Simulation summary

* gas-phase reaction Al(CH3CH(CH3)O)(CH3)2 + Si(CH3)(OSiH3)3 → Al(CH3)3 + Si(OSiH3)3(OCH(CH3)2), second reactant: a molecular model of a methyl; surface modeled: a low-k organosilicate: transition-state theory with Eckart tunneling on ωB97M-V//ωB97X-D3(BJ) (remark: not checked against measurements; another of the model's groups binds in the highest saddle, which may lie too low) log₁₀ reaction probability per collision (100 °C, high-pressure limit) -16.1, log₁₀ reaction probability per collision (200 °C, high-pressure limit) -14.6, log₁₀ reaction probability per collision (300 °C, high-pressure limit) -13.5, log₁₀ reaction probability per collision (400 °C, high-pressure limit) -12.7